formula & space group & system & method & remark & work function [eV] \\
\hline
ZrTiSi2 & - & (100) film, about 10 Å thick (on the ordered crystal's own axes) & PBE & - & 3.57 \\
Co3Se4 & - & (001)-oriented film, about 11 Å thick, with S for the outermost Se & r²SCAN & - & 5.36 \\
SnTi3 & Pm-3m, No. 221 & (111) face, 9.6 Å film & revPBE & - & 3.84 \\
Bi4SSe5 & - & Sn_Bi (site 2 of 4) in a sheet, 1 in 8 & PBE & doubtful & 5.19 \\